First-principles data

HSE06 gives orthorhombic barium palladium oxide (Ba2PdO4) (Cmmm, #65) a calculated Eg (direct) of 1.914 eV.